Calculated properties

Within ωB97M-V/SMD//B3LYP-D4, the aqueous-phase reaction of NH2O⁻ with the hydrogen-terminated Si10 cage that cleaves the SiHF-Si bond at an edge site representing the (100) surface (3 additional explicit water molecules, 1 M etchant, associative mechanism) (remark: this method missed its lab check) is found to have a ΔG(isolated reactants → H-transfer TS4) at 25 °C of -12.9 kJ/mol and a relative free energy of the product complex (PC) at 25 °C, with the sum of the isolated reactants set to zero of -127.1 kJ/mol.
Within LC-ωPBE-D3(BJ)/SMD//B3LYP-D4, the breaking of the silicon-silicon bond in SiF3-Si(OH)3 (a molecular model of silicon) by the HF2⁻ ion in water (3 additional explicit water molecules, 1 M etchant, associative mechanism) (remark: this method missed its lab check) is found to have a ΔG(isolated reactants → TS4 with 2 H transfers) at 25 °C of 51.0 kJ/mol and a relative free energy of the product complex (PC) at 25 °C, with the sum of the isolated reactants set to zero of -167.4 kJ/mol.